Q: What does HSE06 ΔSCF on r2SCAN+rVV10 geometries give for an N atom (in C6H18N3Ta; bonded to 2 C and Ta; N-C 1.44 Å, N-Ta 2.08 Å; one of 2 alike) of the adsorbed product of the step O-H* + O-Ta(NMe2)4* → (O)2Ta(NMe2)3* + HNMe2 (earlier: Ta(NMe2)5 binds at O-H and loses NMe2 as HNMe2) on (0001) face of hexagonal-phase La$_{2}$O$_{3}$ after hydroxylation, with OH at an areal density of 10.0 nm⁻² (coverage 0.83 per nm²) (remark: its lab check passed, but had no case like this; one of several forms of this termination; the surface is metastable, as it has a lower form; the product may have lower forms; a little less sure, as it converged slowly)?
A: The binding energy E$_{b}$ of the nitrogen 1s level with respect to the vacuum level of the surface without adsorbates (calibrated to one measured line) is 400.81 eV.

Q: What does HSE06 ΔSCF give for a Si atom (bonded to 4 O at 1.58 to 1.78 Å; 2.8 Å from the defect's centre; 5.4 Å into the amorphous SiO2 from the interface) at an O vacancy (charge +2; 5.7 Å into the amorphous SiO2 from the interface) in a stack of amorphous InGaZnO$_{4}$ with an amorphous SiO$_{2}$ overlayer (model #2) (remark: atoms' shifts narrowly missed their lab check; one small model of the interface; atoms move off their sites; the frozen core made Si's shifts 12% too large in test molecules)?
A: The silicon 2p binding energy minus its average over the interior of the amorphous SiO$_{2}$ lacking the defect is 2.51 eV.

Task: estimate the LAK ΔSCF on r2SCAN geometries result for an O atom (of a hydroxyl; neighbours Ga at 2.00 Å (which has 5 O), In at 2.30 Å (6 O), In at 2.50 Å (5 O); H at 0.970 Å; 0.97 Å from the defect) at interstitial H (charge -1; as a hydroxyl; nearest metals Ga at 2.4 Å, In at 2.7 Å, In at 2.8 Å, Ga at 2.8 Å and In at 3.0 Å) in amorphous oxide of In and Ga in the atomic ratio 2:1 (remark: a learned potential made the glass; it may ionize in a larger cell; metals trap two of the electrons, and in HSE06 such forms are almost never as stable as charge +1; without the cell's charged background, about 0.2 eV higher per unit of positive charge).
Answer: core-electron binding energy shift ΔCEBE of O 1s from the O mean in the defect-free film 1.61 eV

Q: What does r2SCAN+rVV10 give for the band of the O-H stretch of hydrogen-bonded OH bonded to Si (one mode per cell) at the reacting site after the step O-H* + HfCl4 → O-HfCl3* + HCl on OH-terminated Si(111) (one OH per surface Si atom) (1.2 nm² cell) (remark: an idealized termination; the product may have lower forms)?
A: The vibrational frequency in the harmonic approximation is 3552 cm⁻¹ and the vibrational wavenumber in the harmonic approximation with hydrogen exchanged for deuterium is 2589 cm⁻¹.

Q: What does r2SCAN on HSE06 geometries give for a C–vacancy defect pair (CSi–VSi) in 3C-silicon carbide (3C polytype, charge -1, spin 3/2, about Cs symmetry, nucleus: Si with 4 C at 1.83 to 1.94 Å, 3.51 Å from the atom with the most spin, mean of 2 alike) (remark: the isotropic part lacks core polarization)?
A: The Si-29 contact hyperfine constant is 8.15 MHz and the ²⁹Si dipolar hyperfine coupling T (A∥ = a$_{iso}$ + 2T) is -0.20 MHz.

Q: What does DFT-r2SCAN give for interstitial Ca in zinc-blende InP (space group F-43m) (in the lowest form on its migration path) (remark: a rival form or path lies close; this method missed its lab check)?
A: The isotropic elastic dipole in charge state +2 with the Fermi level at the VBM (positive for lattice expansion) is 12.8 eV.

Task: estimate the ωB97M-V//ωB97X-D3(BJ) result for the gas-phase abstraction SiHCl3 + Br → SiCl3 + HBr.
Answer: ΔH of reaction at 298 K 30.1 kJ mol⁻¹, Gibbs free energy change for the reaction at 100 °C and 1 bar 19.2 kJ mol⁻¹, Gibbs free energy change for the reaction at 200 °C and 1 bar 16.2 kJ mol⁻¹, Gibbs free energy change for the reaction at 300 °C and 1 bar 13.3 kJ mol⁻¹ and Gibbs free energy change for the reaction at 400 °C and 1 bar 10.5 kJ mol⁻¹

Q: What does rev-vdW-DF2 give for Mo(acac)2* + H* → Mo(acac)* + Hacac* on Mo(111) (Hacac: acetylacetone (enol), acac: acetylacetonate) (remark: this method puts whole depositions too far uphill)?
A: The ΔE$_{rxn}$ (species adsorbed separately) is 0.88 eV.

Task: estimate the PBEsol ΔSCF on r2SCAN+rVV10 geometries result for a surface N atom (bonded to 3 Al, and to Sn of the adsorbate; 0.1 Å above the adsorbate-free surface's top heavy atom) beside reacted Sn(NMe2)4 (split into C4H12N2Sn (on Al and N), C2H6N (on Al and N) and C2H6N (on Al)) on bare AlN(10-10) (coverage 0.59 per nm²) (remark: its lab check passed, but had no case like this; other products may be lower).
Answer: binding energy E$_{b}$ of the nitrogen 1s level with respect to the vacuum level of the surface without adsorbates (calibrated to one measured line) 401.02 eV and N 1s relative binding energy (substrate line set to zero) -0.33 eV

Q: What does r2SCAN+rVV10 give for polar o-ZrO$_{2}$ with 6.25% of the cations replaced by Sr and 3.12% of the O sites left vacant as compensation ((111) film at -2% biaxial strain, one quasi-random Zr30Sr2O62 cell, lowest unconstrained path found for polarization reversal in 32 formula units) (remark: not checked against measurements; the path passes a structure below both polar states)?
A: The polarization switching barrier is 20.8 meV per formula unit.

Q: What does RPBE//r2SCAN+rVV10 give for the etch step (*O)SiF3 + HF(g) + HF(g) → *OH + HF(g) + SiF4(g) (HF breaking the last Si-O back bond, with a second HF as the proton's relay; once the site has reacted with 2 HF) on α-quartz SiO$_{2}$(10$\bar{1}$0) with 7.6 vicinal silanols per nm² (1.31 nm² cell) (remark: not checked against measurements)?
A: The energy change on co-adsorbing the two unreacted molecules (negative means bound) is -0.65 eV, the energy of reaction for infinitely separated reactants and products is -0.69 eV, the E(adsorbed products) − E(separated reactants) is -0.34 eV and the ΔE$_{des}$ for removal of both gas-phase products is -0.35 eV.

Q: What does r2SCAN+rVV10 with HSE06 band edges give for F at the Sb position (FSb) in Al$_{4}$Sb$_{3}$As (space group P$\bar{4}$3m, No. 215) (an ordered alloy)?
A: The no-phonon line energy for electron trapping by the defect in charge state +2 is 0.99 eV, the relaxation energy for electron capture in charge state +2 is 0.43 eV, the average phonon energy ⟨ħω⟩ for electron trapping at a defect of charge +2 is 15 meV, the lower limit of the Huang-Rhys parameter for electron capture at q = +2 is 29.2, the classical nonradiative multiphonon (NMP) barrier for electron capture in charge state +2 is 0.19 eV and the PL band width W(300 K) for electron capture by the +2 state is 0.35 eV.

Q: What does DFT-r2SCAN give for rhodium interstitial in amorphous Sc$_{2}$O$_{3}$ (mean over cells' lowest sites) (remark: not checked against measurements; a learned potential made the glass)?
A: The trap level E$_{t}$ − E$_{v}$ (+3/+2) is 1.54 eV, the trap level E$_{t}$ − E$_{v}$ (+2/+1) is 1.83 eV, the trap level E$_{t}$ − E$_{v}$ (+1/0) is 2.73 eV and the trap level E$_{t}$ − E$_{v}$ (0/-1) is 2.78 eV.

Task: estimate the optB88-vdW//rev-vdW-DF2 result for the reaction Sc(N(CH3)2)* → Sc* + N(CH3)2* on Sc/Si-terminated ScSi(010) (axes c < a < b) (remark: the same calculation in rev-vdW-DF2 missed its lab check; only an estimate, as no saddle converged).
Answer: forward barrier E$_{a}$,fwd, referenced to the adsorbed reactant 1.03 eV

Q: What does rev-vdW-DF2//r2SCAN+rVV10 give for SiH(NMe2)3 adsorbed on fluorinated anatase TiO2(101), with 5.2 terminal F and 5.2 bridging F per nm² (coverage 0.86 per nm², reacted: SiC6H19N3F (with F from the surface, unbound), 1 Si-H bond opened and 1 N-H bond formed) (remark: not checked against measurements; electrons probably enter the slab's conduction band, so it's sensitive to the cell and method; other products may be lower)?
A: The energy of reactive adsorption from the gas phase, negative for exothermic adsorption is -2.61 eV.

Task: estimate the r2SCAN on HSE06 geometries result for a Zr–vacancy defect pair (ZrHf–VO) in baddeleyite-type hafnia (charge +1, spin 1/2, on the O site with 3 Hf at a mean 2.08 Å, about C1 symmetry, nucleus: O with 4 Hf at 2.10 to 2.29 Å, 6.01 Å from the atom with the most spin) (remark: in a test radical the isotropic part was over 25% off the all-electron value).
Answer: ¹⁷O isotropic hyperfine coupling constant -13.6 MHz and anisotropic ¹⁷O hyperfine coupling constant b (A∥ = a + 2b) -1.51 MHz

Task: estimate the LAK on r2SCAN geometries result for a Zn atom (neighbours O at 1.91, 1.95 and 2.02 Å; H at 1.78 Å; nearest metal Zn at 2.95 Å; 1.78 Å from the defect) at an O vacancy holding two H (charge 0; as two H on metals; the missing O was bonded to 4 Zn; nearest metals Zn at 1.6 Å, Zn at 2.1 Å, Zn at 2.1 Å, Zn at 2.7 Å and Zn at 3.5 Å) in amorphous oxide of Ga and Zn in the atomic ratio 1:5 (remark: such values missed their lab check; a learned potential made the glass; includes a lasting rearrangement of the glass).
Answer: ⁶⁷Zn NQCC (C_Q) -18.4 MHz and electric-field-gradient (EFG) asymmetry η 0.58

Task: estimate the rev-vdW-DF2 result for monolayer SnS2 on a polar monolayer of α-In2Se3-type Al2Se3 (1×1 on 1×1 cells, the polar layer strained to fit, the polar layer's dipole away from SnS2, which lies on its sixfold side) (remark: not checked against measurements).
Answer: out-of-plane electrostatic potential difference Δφ, vacuum above minus below -1.906 V

Task: estimate the RPBE on r2SCAN geometries result for sodium interstitial in amorphous MoN (relaxed from the largest voids, mean over sites) (remark: the same calculation in r2SCAN missed its lab check; a learned potential made the glass; some hops end in hardly any well; the glass settled further at some sites; single hops understate the barrier to diffusion).
Answer: minimum single-hop barrier 1.10 eV and solution energy at the saddle point of the lowest-barrier hop, relative to bulk Na 1.55 eV

Task: estimate the HSE06 ΔSCF result for a Hf atom (bonded to 6 O at 1.99 to 2.31 Å; 5.5 Å from the defect's centre; 1.4 Å into the orthorhombic Hf0.5Zr0.5O2 from the interface) at an O vacancy with added 2 H (charge +4; 0.4 Å into the amorphous SiO2 from the interface) in a stack of orthorhombic Hf$_{0.5}$Zr$_{0.5}$O$_{2}$(100)/amorphous SiO$_{2}$ stack (remark: atoms' shifts narrowly missed their lab check; one small model of the interface; the alloy is an ordered stand-in; the passivant doesn't stay bonded at the defect; the frozen core made Hf's shifts 21% too large in test molecules).
Answer: Hf 4f core-level shift relative to the same atom in the defect-free structure 1.03 eV

Q: What does RPBE//r2SCAN+rVV10 give for the reaction O(surface) + 2 HF(g) → 2 F(surface) + H2O(g) on initially bare tetragonal SrTiO3(001), TiO2-ended, after replacing 5.0 O per nm² by 2 F each (1.21 nm² cell) (remark: not checked against measurements; a rebuilt layer, which a real surface needn't reach; the slab may be too thin)?
A: The integral reaction energy at this coverage, averaged from zero coverage is -2.01 eV and the avg. reaction energy, initial coverage 2.5 nm⁻², final coverage as stated is -1.92 eV.

Task: estimate the r2SCAN+rVV10 result for initially bare rutile SnO2(110), after replacing 7.0 O per nm² by S (1.29 nm² cell) (remark: from a provisional projection; sensitive to the slab's thickness).
Answer: mean ICOHP per S–Sn bond, added S with 3 Sn neighbours -3.91 eV and ICOBI bond index of the S–Sn bonds, averaged over added S with Sn coordination number 3 0.59

Task: estimate the DFT-PBEsol result for Mn_Al at the Σ5 (210)[001] STGB of CsCl-type RuAl (one solute atom per 1.19 nm²) (remark: not checked against measurements).
Answer: ΔW$_{sep}$ per solute atom (Rice-Wang), solute at the most stable site of either fracture surface, negative for embrittlement 0.34 eV

Task: estimate the harmonic transition-state theory on rev-vdW-DF2 result for the reaction Rh(C2H4)2(Cp)* → Rh(C2H4)2* + (Cp)* on Rh(211) precovered with 7.9 NH per nm² (1.78 nm² cell) (remark: this method missed its lab check on clean surfaces' barriers; may be too fast, as any rise to the separated fragments isn't counted).
Answer: log10 k$_{f}$(200 °C) in s⁻¹ 1.5, log10 k$_{f}$(300 °C) in s⁻¹ 3.1 and log10 k$_{f}$(400 °C) in s⁻¹ 4.2

Task: estimate the HSE06 + transition-state theory with a kT/h prefactor result for an O vacancy near the interface of amorphous La2O3 on amorphous HfO2 (0.5 Å into the amorphous La2O3 from interface 1, total charge +2, reaction: among the atoms of H in the O vacancy + H on a nearby anion, a step that breaks La-O, La-O, La-O, La-O, La-H, Hf-O, Hf-H and O-H and forms La-H, La-O, La-O, La-O, La-H, La-H, O-H, Hf-O and Hf-H) (remark: one path at one site in one model; a more direct path may be much lower; may include a change elsewhere in the stack; the reactants have a lower arrangement; not checked against measurements).
Answer: log10 of the ZPE-corrected forward rate constant in s⁻¹ at 125 °C 1.4 and log10 of the ZPE-corrected forward rate constant in s⁻¹ at 400 °C 6.3

Q: What does r2SCAN+rVV10 on r2SCAN geometries give for (111) cleavage with H occupying interstitial sites on the fracture plane in iridium (Ir) (space group Fm$\bar{3}$m, No. 225) (31.27 H per nm² or 2 per primitive cell of the plane, neutral cell, cut between atomic planes 2.22 Å apart) (remark: not checked against measurements; the guests by themselves already part the crystal)?
A: The relaxed cleavage energy (sum over both faces) is -0.047 J/m2.

Task: estimate the ωB97M-V/SMD//B3LYP-D4 result for the aqueous cleavage of the Si-N bond of Si(OH)3-NHSi(OH)3 (a cluster model of silicon nitride) by H2PO4⁻ (3 further explicit waters, etchant at 1 mol/L, associative path) (remark: this method missed its lab check).
Answer: free energy of the pre-reaction complex with respect to the isolated reactants at 25 °C -11.6 kJ mol⁻¹, Gibbs free energy of the first transition state (Si-O bond formation) relative to the separated reactants at 25 °C 47.9 kJ mol⁻¹, relative Gibbs energy of the intermediate adduct (25 °C, separated reactants taken as zero) -0.8 kJ mol⁻¹, Gibbs free energy of TS2 (Si–N bond cleavage) relative to the separated reactants at 25 °C 4.9 kJ mol⁻¹ and Gibbs energy ΔG of the post-reactive complex relative to the reactants at infinite separation (25 °C) -42.2 kJ mol⁻¹

Task: estimate the DFT (LDA) result for polar o-ZrO$_{2}$ with 6.25% of the cations replaced by Er and 1.56% of the O sites left vacant as compensation ((111) film at 0% biaxial strain, one quasi-random Zr30Er2O63 cell, uniform polarization reversal through the tetragonal structure) (remark: the same calculation in r2SCAN+rVV10 missed its lab check; real films switch at far lower fields).
Answer: intrinsic E$_{c}$ from the steepest slope of the path (forward) 8.1 MV/cm and intrinsic switching field from the maximum slope of the energy path, backward 7.2 MV/cm

Task: estimate the DFT-r2SCAN result for an O atom (bonded to 2 In and 1 Zn; to 3 In and 1 Zn without the defect; 3.63 Å from the defect) at an O vacancy with one H 2.2 Å away (charge -1; as H on metal; the missing O was bonded to 2 In and 1 Zn; the metals nearest to the vacant site are In at 1.6 Å, In at 1.8 Å, Zn at 2.3 Å, In at 3.2 Å and In at 3.3 Å) in amorphous In-Zn oxide (In:Zn = 1:1) (remark: not checked against measurements; a learned potential made the glass; the structure isn't a minimum in HSE06; it may ionize in a larger cell; metals trap two of the electrons, and in HSE06 such forms are almost never as stable as charge +1; without the cell's charged background, about 0.2 eV higher per unit of positive charge; with the core hole its sign may differ).
Answer: initial-state O 1s core-level shift (CLS) from the mean O binding energy in the defect-free film -0.27 eV and initial-state oxygen 1s core-electron binding energy minus that of the same atom without the defect -0.13 eV

Task: estimate the HSE06 on r2SCAN+rVV10 geometries result for the antipolar Pbca phase of ZrO$_{2}$ with Si and Ti substituted on 6.25% and 6.25% of the cation sites, respectively (stress-free, one quasi-random Zr28Si2Ti2O64 cell) (remark: not checked against measurements).
Answer: theoretical bandgap energy (counting any defect levels) 4.53 eV

Task: estimate the HISS result for N on O's site in α-Al2O3 (space group R-3c) (net spin 0 μB at charge +1 and 1 μB at charge 0) (remark: the spin is unsure; a lower electronic state was found; one vibration describes it poorly; from an extrapolated curve; such barriers missed their lab check, and real ones can be far lower).
Answer: classical activation energy for electron capture at charge +1, from the CC diagram 0.27 eV

Q: What does DD-PBE0 on HSE06 geometries give for W on Hf's site next to interstitial O in HfZrO4 (space group Pc) (polar orthorhombic phase, Hf and Zr in alternate (001) planes, charge -2, spin 1, about C1 symmetry, nucleus: O with 1 W at 2.01 Å, 1 Zr at 2.11 Å and 1 Hf at 2.15 Å, 2.01 Å from the atom with the most spin)?
A: The ¹⁷O isotropic hyperfine coupling constant is 1.91 MHz, the anisotropic ¹⁷O hyperfine coupling constant b (A∥ = a + 2b) is -2.19 MHz, the e²qQ/h for ¹⁷O is 3.05 MHz and the N↑ − N↓ in the atom's Voronoi cell is 0.069 electrons.